Computed values

[r2SCAN meta-GGA] MnCo₅Ga₄ (space group P4/mmm): shear modulus = 92 GPa, Young's modulus = 236 GPa
[r2SCAN+U] LiMnTiO₄ (space group P4₃22): shear modulus = 67 GPa, Young's modulus = 171 GPa
[r2SCAN+rVV10] Cd₂ZnTe₂S (space group Cmc2₁): shear modulus = 18 GPa, Young's modulus = 48 GPa
[GGA-PBEsol] Sr₂Cu₂In (space group Immm): shear modulus = 20 GPa, Young's modulus = 51 GPa
[r2SCAN+rVV10] SrGaGe (space group P6₃/mmc): shear modulus = 42 GPa, Young's modulus = 99 GPa
[r2SCAN meta-GGA] Sr₂Rh₆P₅ (space group I4/mmm): shear modulus = 51 GPa, Young's modulus = 132 GPa
[r2SCAN meta-GGA] beta-Si3N4 (space group P63/m): shear modulus = 131 GPa, Young's modulus = 336 GPa; vs observed: shear modulus = 123 GPa (β), Young's modulus = 310 GPa (β, ceramic, isotropic polycrystal)
[r2SCAN meta-GGA] Zr₄ZnGa₃ (space group Pmm2): shear modulus = 69 GPa, Young's modulus = 174 GPa
[r2SCAN meta-GGA] YRh₃Si₂ (space group Imma): shear modulus = 103 GPa, Young's modulus = 262 GPa
[r2SCAN meta-GGA] Ca2CdN2 (space group I4/mmm): shear modulus = 47 GPa, Young's modulus = 118 GPa
[r2SCAN meta-GGA] Cu₃AsTe₄ (space group I4̄2m): shear modulus = 22 GPa, Young's modulus = 58 GPa
[r2SCAN meta-GGA] RbO3 (space group P21/c): shear modulus = 10 GPa, Young's modulus = 25 GPa